Computed values

Formula, Functional, Remark, Result
La(001) on LiYF4(112) (scheelite structure), r2SCAN+rVV10 with HSE06 band edges, -, electron barrier 2.53 eV
hexagonal Zn (0001)/hexagonal GaN (10-10), r2SCAN+rVV10 with HSE06 band edges, this method failed a lab check: a barrier's change between two metals on one substrate, electron barrier 1.10 eV; hole barrier 2.10 eV
hexagonal Ti (10-10)/monoclinic In2Ge2O7 (110), r2SCAN+rVV10 with HSE06 band edges, this method failed a lab check: a barrier's change between two metals on one substrate, electron barrier -0.244 eV; hole barrier 4.12 eV
"rutile RuO2 (100)/zircon-type ZrSiO4 (100), lattice match 3", r2SCAN+rVV10 with HSE06 band edges, this method failed a lab check: a barrier's change between two metals on one substrate, electron barrier 3.13 eV; hole barrier 3.36 eV
Gd deposited on CdSe (000-1), r2SCAN with HSE06 band edges, this method failed a lab check: a barrier's change between two contacts on one III–V crystal; this method failed a lab check: a barrier's change between two nitrides or other such compounds on Si or Ge; 4f levels left out, electron barrier -0.137 eV; hole barrier 1.55 eV
Rh (111) coating on ZnO (11−20), r2SCAN+rVV10 with HSE06 band edges, -, electron barrier 0.365 eV
Pt (001) coating on CaF2 (110), r2SCAN+rVV10 with HSE06 band edges, -, electron barrier 5.36 eV
hexagonal AuSn (10-11)/cubic KCl (100), r2SCAN+rVV10 with HSE06 band edges, this method failed a lab check: a barrier's change between two metals on one substrate, electron barrier 3.11 eV; hole barrier 3.48 eV
ML HfS2 on a RuO2 (110) electrode, r2SCAN+rVV10 with HSE06 band edges, "this method failed a lab check: a barrier's change between two contacts, against spectra", electron barrier 0.636 eV; hole barrier 1.42 eV
ZrGe2 deposited on ZnS (001), r2SCAN with HSE06 band edges, this method failed a lab check: a barrier's change between two contacts on one III–V crystal; this method failed a lab check: a barrier's change between two nitrides or other such compounds on Si or Ge, electron barrier 1.19 eV; hole barrier 2.17 eV
ML WSSe (Se side down) on an Os (0001) electrode, r2SCAN+rVV10 with HSE06 band edges, "this method failed a lab check: a barrier's change between two contacts, against spectra", electron barrier 0.852 eV; hole barrier 1.08 eV
hexagonal AlB2 (10-11)/tetragonal SnF4 (001), r2SCAN+rVV10 with HSE06 band edges, this method failed a lab check: a barrier's change between two metals on one substrate, electron barrier -0.0911 eV; hole barrier 5.63 eV
"fcc Au (100)/trigonal BaMg2Sb2 (10-11), lattice match 3", r2SCAN+rVV10 with HSE06 band edges, this method failed a lab check: a barrier's change between two metals on one substrate, electron barrier 0.553 eV; hole barrier 0.613 eV
ML arsenene on a TiS2 electrode, r2SCAN+rVV10 with HSE06 band edges, "this method failed a lab check: a barrier's change between two contacts, against spectra", electron barrier 1.96 eV; hole barrier 0.141 eV
hexagonal Cd (10-10)/hexagonal BaNiO3 (10-10), r2SCAN+rVV10 with HSE06 band edges, this method failed a lab check: a barrier's change between two metals on one substrate, electron barrier 0.485 eV; hole barrier 2.71 eV
Im-3m Cr(110) on F-43m CdS(110), r2SCAN+rVV10 with HSE06 band edges, this method failed a lab check: a barrier's change between two metals on one substrate, electron barrier -0.264 eV; hole barrier 2.37 eV
fcc Co (100)/cubic NaCl (100), r2SCAN+rVV10 with HSE06 band edges, this method failed a lab check: a barrier's change between two metals on one substrate, electron barrier 2.22 eV; hole barrier 4.47 eV
"Fm-3m Pt(111) on Fm-3m KCl(100), fit 2", r2SCAN+rVV10 with HSE06 band edges, this method failed a lab check: a barrier's change between two metals on one substrate, electron barrier 3.64 eV; hole barrier 2.95 eV
P-3m1 PtSe2(0001) on P-3m1 MgCl2(0001), r2SCAN+rVV10 with HSE06 band edges, this method failed a lab check: a barrier's change between two metals on one substrate, electron barrier 2.93 eV; hole barrier 4.07 eV
Pt(111) on ZrSiO4(101) (zircon structure), r2SCAN+rVV10 with HSE06 band edges, -, electron barrier 4.11 eV
hcp Lu (0001)/cubic Mg2Ge (111), r2SCAN+rVV10 with HSE06 band edges, this method failed a lab check: a barrier's change between two metals on one substrate, electron barrier -0.0955 eV; hole barrier 0.517 eV
fcc Ag (110)/tetragonal LaCuOS (102), r2SCAN+rVV10 with HSE06 band edges, this method failed a lab check: a barrier's change between two metals on one substrate, electron barrier 1.63 eV; hole barrier 1.23 eV
tetragonal CoPt (001)/trigonal ZrS2 (0001), r2SCAN+rVV10 with HSE06 band edges, this method failed a lab check: a barrier's change between two metals on one substrate, electron barrier 0.204 eV; hole barrier 1.47 eV
hexagonal Nb3Te4 (11-20)/orthorhombic BaSi2O5 (100), r2SCAN+rVV10 with HSE06 band edges, this method failed a lab check: a barrier's change between two metals on one substrate, electron barrier 4.81 eV; hole barrier 1.87 eV